Y$_{6}$N in R$\bar{3}$ by r²SCAN => density 4.58 g cm⁻³, cohesive energy (E$_{coh}$) 4.74 eV per atom, total density of states (TDOS) at E$_{F}$ 0.256 per eV per atom